crystal	space group	functional	remark	lattice parameter a [Å]	unit cell dimension c [Å]
CrF6	R-3	r2SCAN+rVV10	doubtful: two programs disagree under rev-vdW-DF2	4.692	12.88